Calculated properties

Q: What does DFT (LDA) give for AuGaTe2 (No. 122)?
A: The cell volume per atom is 29 Å³ per atom.

Task: estimate the DFT-PBEsol result for ordered GaSb0.75As0.25 (No. 38).
Answer: cell volume per atom 29 Å³ per atom

Task: estimate the MACE-MPA-0 (machine-learned potential) result for Mn2Fe3Pd (No. 12).
Answer: cell volume per atom 12 Å³ per atom

Task: estimate the DFT-r2SCAN result for TaMo2W6 (No. 44).
Answer: cell volume per atom 16 Å³ per atom

Task: estimate the DFT-PBEsol result for TiWCo4Ni2 (No. 25).
Answer: cell volume per atom 11 Å³ per atom

Task: estimate the PET-MAD-S 1.6 (machine-learned potential) result for SrZnInGa2 (No. 5).
Answer: cell volume per atom 22 Å³ per atom

Task: estimate the PET-OMAD-S+D3(BJ) (machine-learned potential) result for CsSrBiBr6 (No. 149) (remark: doubtful: it relaxed to a cell whose proportions differ from the given one's by over 8%).
Answer: cell volume per atom 39 Å³ per atom

Task: estimate the PET-OMat-S (machine-learned potential) result for Sc2Rh4ZnIn (C2/m).
Answer: cell volume per atom 16 Å³ per atom

Q: What does DFT-PBEsol give for Ba2CuAg3O4 (C2/m)?
A: The cell volume per atom is 18 Å³ per atom.

Q: What does DFT (LDA) give for NaSi3Ge3 (No. 36)?
A: The cell volume per atom is 20 Å³ per atom.

Task: estimate the PET-MAD-S 1.6 (machine-learned potential) result for Rh2AgGa2 (No. 127).
Answer: cell volume per atom 15 Å³ per atom

Q: What does DFT-r2SCAN give for Pt2Ni2Cu5Al (C2)?
A: The cell volume per atom is 12 Å³ per atom.

Q: What does DFT-r2SCAN give for VAu3 (No. 129)?
A: The cell volume per atom is 17 Å³ per atom.

Task: estimate the DFT-PBEsol result for ordered Cs0.5Rb0.5ICl6 (No. 166).
Answer: cell volume per atom 31 Å³ per atom

Task: estimate the DFT-r2SCAN result for In2Ga2N3As (No. 156).
Answer: cell volume per atom 16 Å³ per atom

Task: estimate the PET-OMat-S (machine-learned potential) result for BeHg3Te3S (Pm).
Answer: cell volume per atom 31 Å³ per atom